[rev-vdW-DF2] a 5-layer stack of WSe2 in AbA BaB CbC BcB CbC stacking, sites lettered from the bottom, anions in capitals (remark: not checked against measurements): mean electrostatic potential at layer 2's atoms minus layer 1's (from the bottom) = 10.7 mV, mean electrostatic potential at layer 3's atoms minus layer 2's (from the bottom) = 51.7 mV, mean electrostatic potential at layer 4's atoms minus layer 3's (from the bottom) = 0.5 mV, mean electrostatic potential at layer 5's atoms minus layer 4's (from the bottom) = -9.7 mV
[rev-vdW-DF2] a 5-layer stack of WS2 in AbA CaC AbA CaC AbA stacking, sites lettered from the bottom, anions in capitals (remark: not checked against measurements): mean electrostatic potential at layer 2's atoms minus layer 1's (from the bottom) = 68.5 mV, mean electrostatic potential at layer 3's atoms minus layer 2's (from the bottom) = -59.8 mV, mean electrostatic potential at layer 4's atoms minus layer 3's (from the bottom) = 59.8 mV, mean electrostatic potential at layer 5's atoms minus layer 4's (from the bottom) = -68.5 mV
[rev-vdW-DF2] 6-layer stack of BN in Ab Bc Ab Bc Ab Bc stacking, stacking listed bottom to top, anions in uppercase (remark: not checked against measurements): mean electrostatic potential at layer 2's atoms minus layer 1's (from the bottom) = 157.2 mV, mean electrostatic potential at layer 3's atoms minus layer 2's (from the bottom) = -128.7 mV, mean electrostatic potential at layer 4's atoms minus layer 3's (from the bottom) = 130.6 mV, mean electrostatic potential at layer 5's atoms minus layer 4's (from the bottom) = -132.1 mV, mean electrostatic potential at layer 6's atoms minus layer 5's (from the bottom) = 102.9 mV
[rev-vdW-DF2 with spin-orbit coupling] vertical stack of 4 MoS2 monolayers in the order AbA/CaC/AcA/CbC, stacking listed bottom to top, anions in uppercase (remark: not checked against measurements): mean electrostatic potential at layer 2's atoms minus layer 1's (from the bottom) = 69.8 mV, mean electrostatic potential at layer 3's atoms minus layer 2's (from the bottom) = 0.0 mV, mean electrostatic potential at layer 4's atoms minus layer 3's (from the bottom) = -69.8 mV